PBEsol ΔSCF on r²SCAN+rVV10 geometries gives a surface Al atom (bonded to 6 O; 0.7 Å below the adsorbate-free surface's top heavy atom) beside reacted HCOOH (split into CHO2 (on Al) and H (on O)) on bare α-Al2O3(0001) (coverage 0.73 per nm²) (remark: its calibration, in a metal, may not carry over; other products may be lower) an Al 2p3/2 core-electron binding energy (CEBE) from the adsorbate-free substrate's vacuum level on a scale anchored to one measured line of 78.56 eV.